Simulation summary

PET-OMAD-S (machine-learned potential) run on Al3N2As (No. 186) finished: bulk modulus B_0 = 124 GPa
HISS run on Mg2VO4 (No. 12) (remark: doubtful) finished: reciprocal of the direction-averaged inverse hole effective mass = 2.072 m_e
DD-r²SCANH run on ScGaAl2N4 (P-42m), -1.5% uniaxial strain along [001] finished: theoretical minimum direct energy gap = 5.183 eV
DFT-r2SCAN run on Ca2AuP (No. 160) finished: theoretical E_g = 0.53 eV
optB88-vdW run on NiCu2Zn (No. 225) finished: electronic density of states near the Fermi level (within about 0.2 eV) = 0.436 states/eV per atom, mean magnitude of the group velocity on the Fermi surface = 7.355 10⁵ m/s
DFT-r2SCAN run on BaIr2Ni (R3m) finished: electronic density of states near the Fermi level (within about 0.2 eV) = 0.948 states/eV per atom, mean magnitude of the group velocity on the Fermi surface = 1.086 10⁵ m/s
r²SCAN+D3(BJ) run on Ca2AlTaO6 (No. 225) finished: V/N = 11.2 Å3/atom
DFT-HSE06 run on ScInS2 (R3m), -3.6% biaxial strain in the (0001) plane, other dimensions held finished: theoretical minimum direct energy gap = 1.927 eV, strain-induced change in total energy = 24.04 meV/atom, direction-averaged in-plane stress σ_ip (positive for tension) = -4.962 GPa